Computed values

one H2O molecule on free-standing graphene with a four-atom hole (one C and its three neighbours), in its physisorption well by r2SCAN+rVV10 → maximum atomic displacement Δr_max within the membrane 0.01 Å, total m_spin 0.99 μ_B